CH₃CC on N-terminated ε-TaN(101̄1) by rev-vdW-DF2 → shortest bond from adsorbate C to surface Ta 2.12 Å, longest C-C bond length within the adsorbate 1.51 Å, longest C-H bond length within the adsorbate 1.13 Å